DFT results

At the PBEsol ΔSCF on r2SCAN+rVV10 geometries level, a Br atom (bonded to Ti of the surface) of adsorbed atomic Br on bare (100) face of TiN (adsorption density 0.86 nm⁻²) (remark: its lab check passed, but had no case like this) shows a BE(Br 3d5/2) relative to the Fermi edge with single-line experimental calibration of 68.45 eV.
At the HSE06 ΔSCF on r2SCAN+rVV10 geometries level, a Br atom (no bond to the surface; accepting 3 H bonds from N, accepting an H bond from O) of reacted HBr (split into Br (with no bond to the surface) and H (on N)) on amorphous Si2N2O slab with 1.7 NH2/nm², 3.4 OH/nm² and 3.4 NH/nm² on its surface (adsorption density 0.85 nm⁻²) (remark: its lab check passed, but had no case like this; one small patch, and a learned potential made the glass; the surface is metastable, as it has a lower form; other products may be lower) shows a Br 3d5/2 core-level binding energy (CLBE, from the surface's pre-adsorption vacuum level, aligned to one measured peak) of 72.34 eV.
According to HSE06 ΔSCF on r2SCAN+rVV10 geometries, a Br atom (no bond to the surface; accepting 3 H bonds from N) of reacted HBr (split into Br (with no bond to the surface) and H (on N)) on β-Si3N4(0001) with 6.0 Si-H and 6.0 NH per nm² (coverage 0.67 per nm²) (remark: its lab check passed, but had no case like this; other products may be lower) has a Br 3d5/2 core-level binding energy (CLBE, from the surface's pre-adsorption vacuum level, aligned to one measured peak) of 71.41 eV.
According to r2SCAN ΔSCF on r2SCAN+rVV10 geometries, a Br atom (bonded to Hf; Br-Hf 2.56 Å; one of 2 alike) of intact adsorbed HfBr4 on amorphous SiO2 bearing 2.1 trimethylsiloxy (OSiMe3) groups and 2.1 OH per nm² (adsorption density 0.69 nm⁻²) (remark: its lab check passed, but had no case like this; one small patch, and a learned potential made the glass; the surface is metastable, as it has a lower form) has a Br 3d5/2 core-level binding energy (CLBE, from the surface's pre-adsorption vacuum level, aligned to one measured peak) of 73.38 eV.
At the HSE06 ΔSCF on r2SCAN+rVV10 geometries level, a Br atom (bonded to Ga of the surface; accepting 3 H bonds from O) of reacted HBr (split into Br (on Ga) and H (on O)) on hydroxylated (010) face of beta-Ga2O3 bearing 5.8 terminal and 5.8 bridging OH groups per square nanometer (adsorption density 0.73 nm⁻²) (remark: its lab check passed, but had no case like this; other products may be lower) shows a Br 3d5/2 core-level binding energy (CLBE, from the surface's pre-adsorption vacuum level, aligned to one measured peak) of 73.69 eV.
At the PBEsol ΔSCF on r2SCAN+rVV10 geometries level, a Br atom (in Br2Si; bonded to Si, and to Ti of the surface; one of 2 alike) of reacted SiBr4 (split into Br2Si (on Si and Ti) and 2 × Br (on Ti)) on bare C54-TiSi2(001) (coverage 0.64 per nm²) (remark: its lab check passed, but had no case like this; the thin slab distorts; the surface is metastable, as it has a lower form; other products may be lower) shows a BE(Br 3d5/2) relative to the Fermi edge with single-line experimental calibration of 69.53 eV.
According to HSE06 ΔSCF on r2SCAN+rVV10 geometries, a Br atom (no bond to the surface; accepting 5 H bonds from N) of reacted HBr (split into Br (with no bond to the surface) and H (on N)) on GaN(10-10) fully covered with Ga-NH2 and N-H groups (one NH2 per top Ga, one H per top N) (adsorption density 1.01 nm⁻²) (remark: its lab check passed, but had no case like this; other products may be lower) has a Br 3d5/2 core-level binding energy (CLBE, from the surface's pre-adsorption vacuum level, aligned to one measured peak) of 71.82 eV.
At the HSE06 ΔSCF on r2SCAN+rVV10 geometries level, a Br atom (bonded to H, and to Al of the surface; donating an H bond to F) of intact adsorbed HBr on AlN(0001) with 75% F coverage relative to the top-layer Al sites (adsorption density 1.00 nm⁻²) (remark: its lab check passed, but had no case like this; the slab has an unscreened polarization field; the slab's own field lowers the top's lines by roughly 0.55 eV against the substrate's; at best metastable, as a reacted form is lower; a bond of the surface opens) shows a Br 3d5/2 core-level binding energy (CLBE, from the surface's pre-adsorption vacuum level, aligned to one measured peak) of 76.90 eV.